DFT results

Q: What does r²SCAN+U give for Ba<sub>2</sub>FePtO<sub>6</sub> (space group R-3m, rhombohedral)?
A: The ħω_p is 0.51 eV, the root-mean-square Fermi velocity is 0.70 ×10⁵ m/s, the λ × ρ<sub>0</sub> is 139 ×10⁻¹⁶ Ω m², the lowest Drude plasma frequency is 0.40 eV, the maximum plasma frequency is 0.56 eV and the resistivity–mean free path product along the best axis is 122 ×10⁻¹⁶ Ω m².